In0.5Ga0.5As(110) at zero adsorbate coverage, etch step *InCl2 + Cl2(g) → *InCl2-Cl + Cl (on 1 As and 1 In) (Cl2 splitting its Cl-Cl bond; once the site has reacted with 2 Cl2), 1.46 nm² cell / rev-vdW-DF2//r2SCAN+rVV10 (remark: not checked against measurements; a barrierless path may exist; a lower path may exist; a surface atom is also pulled from its site; the alloy is an ordered stand-in; the reacting atom has left the lattice; the saddle may be that of another motion) / E_b,rev: 1.45 eV